{"formula": "substitutional In at the Al site 2.1 Å below the Al/Ru-terminated RuAl(110) surface", "xc": "RPBE on rescaled rev-vdW-DF2 geometries", "remark": "the same calculation in rev-vdW-DF2 missed its lab check on pure metals", "energy change on replacing one aluminum atom with indium drawn from gaseous InH3 less 3/2 H2, the removed atom going to solid aluminum [eV]": 0.41, "segregation energy ΔE_seg referenced to a like site 4.2 Å beneath the surface (negative values favour this site) [eV]": -0.02}
{"formula": "Y interstitial in a-Ni50Ta50", "case": "initial guess: largest voids, structure relaxed, mean across sites", "xc": "DFT (r2SCAN)", "remark": "a learned potential made the glass", "Bader charge of Y at its equilibrium site [e]": 1.44, "atoms-in-molecules (AIM) volume of Y at its stable site [Å³]": 14.0, "m_Y at the local minimum [μB]": 0, "relaxed NN distance around Y [angstrom]": 2.59}
{"formula": "corundum (alumina)", "case": "Ag_i center, charge +1, atom: O with 4 Al at 1.89 to 2.12 Å and 1 Ag at 2.18 Å, 2.2 Å from the defect", "xc": "r²SCAN ΔSCF", "remark": "such values missed their lab check; metastable, as the same atoms form a lower defect", "O 1s core-electron binding energy shift (ΔCEBE) relative to the pristine lattice [eV]": 0.14, "initial-state contribution to the O 1s core-level shift relative to the perfect crystal [eV]": 0.65, "final-state term of the O 1s CLS (referenced to the defect-free bulk) [eV]": -0.51}
{"formula": "amorphous In-Zn-O with In:Zn = 1:3", "case": "O atom (bonded to 1 In and 3 Zn; 3.53 Å from the defect) at interstitial H (charge -1; as H on metal; nearest metals Zn at 1.6 Å, In at 1.9 Å, Zn at 2.7 Å, Zn at 3.0 Å and Zn at 3.1 Å)", "xc": "DFT (r2SCAN)", "remark": "such values missed their lab check; a learned potential made the glass; usually not the lowest form at this charge", "NQCC C_Q for ¹⁷O [MHz]": -1.98, "electric-field-gradient (EFG) asymmetry η": 0.58}
{"formula": "a-InGaZnO4 (6.9 OH/nm²)", "case": "band of the skeletal bend at Al bonded to four O (mixed with the Ga-O stretch of O bonded to Al, Ga and Zn; the higher in wavenumber of 2 such; one mode per cell) at the reacting site after the step O-AlMe(OiPr)* + H2O → O-Al(OH)(OiPr)* + CH4 (earlier: AlMe2(OiPr) monomer binds at O-H and loses Me as CH4), lateral cell size 1.2 nm²", "xc": "r²SCAN+rVV10", "remark": "not checked against measurements; one small patch, and a learned potential made the glass; the product may have lower forms; less sure, as it couples to atoms that were held", "IR intensity per cell with the field normal to the surface [km/mol]": 36}
{"formula": "Li substituting for Al at the 180° domain wall on (10-10) in wurtzite AlN", "case": "zigzag inversion domain boundary (IDB*), charge state q = -2, one defect per 185 Å² of wall", "xc": "PBEsol on r²SCAN+rVV10 geometries", "remark": "not checked against measurements; uncorrected for its images' field, which can attract the wall", "Eb to the domain wall (positive if attractive) [eV]": 0.260, "magnitude of the energy change of the defect from one domain to the other [eV]": 0.000}
{"formula": "reconstructed C54 TiSi2(001) slab with 5.1 N per nm² adsorbed", "case": "lateral cell area of 1.57 nm²", "xc": "r²SCAN+rVV10", "remark": "a rebuilt layer, which a real surface needn't reach; from a provisional projection", "mean Ti–N ICOHP for added N bonded to 2 Si and 2 Ti [eV]": -2.57, "mean N–Ti BO from ICOBI for added N bound to 2 Si and 2 Ti": 0.43, "average N–Si ICOHP of added N atoms bonded to 2 Si and 2 Ti [eV]": -8.23, "mean ICOBI bond order per N–Si bond for added N bonded to 2 Si and 2 Ti": 0.83}
{"formula": "amorphous phase of In-Ga-Zn-O with 10:1:1 cation stoichiometry", "case": "Ga atom (bonded to 4 O at 1.82 to 1.91 Å), defect-free quenched configuration #5", "xc": "HSE06 on r²SCAN geometries", "remark": "such values missed their lab check; a learned potential made the glass", "C_Q(⁷¹Ga) [MHz]": 19.4}
{"formula": "reaction 1.362 W(s) + CH3OH(g) → 0.02128 W17O47(s) + WC(s) + 2 H2(g)", "xc": "rev-vdW-DF2", "remark": "not checked against measurements", "reaction energy (electronic) [eV]": -1.29, "reaction free energy at 200 °C with each gas at 1 bar [eV]": -1.99, "reaction free energy at 300 °C with each gas at 1 bar [eV]": -2.04, "reaction free energy at 400 °C with each gas at 1 bar [eV]": -2.11}
{"formula": "wurtzite-type ZnO(0001) layer contacted on both sides by grounded RhAl(110) electrodes", "case": "8 cation planes in the film, lattice mismatch taken up by straining the CsCl-type RhAl, sharp-interface monodomain model", "xc": "PBEsol with a finer k-mesh on r²SCAN+rVV10 geometries", "remark": "the same calculation in HSE06 missed its lab check; the electrode is strained by up to 6.0%; carriers spilled into the film in r2SCAN+rVV10, so barriers and fields reflect a pinned band edge, not the interface", "conduction-band offset from the electrode Fermi level (P away from the interface) [eV]": -0.99, "n-type SBH (polarization into the interface) [eV]": 0.01, "hole barrier height for polarization directed away from the interface [eV]": 1.69, "hole Schottky barrier height with polarization pointing toward the interface [eV]": 0.69}
{"formula": "second TS in the aqueous Al-P bond-breaking reaction between H3PO4 and the Al(OH)2(H2O)-PH2 cluster model of AlP", "case": "3 further explicit waters, etchant at 1 mol/L, a path on which the metal first binds the new group; at this point: 3 H transfers", "xc": "ωB97M-V/SMD//B3LYP-D4", "Al-P WBO (bond to leaving group)": 0.81, "intrinsic atomic orbital (IAO) charge on the Al center [e]": 1.30, "charge of the departing P atom in the intrinsic atomic orbital basis [e]": -0.37}
{"formula": "zirconium nitride", "sg": "Fm-3m", "case": "tensile loading in the [110] direction, uniaxial stress state", "xc": "DFT (r2SCAN)", "remark": "this method missed its lab check; in r2SCAN an instability sets in before the peak", "theoretical tensile strength, taken at the first true-stress peak [GPa]": 45.8, "ideal strength to Young's modulus ratio": 0.128}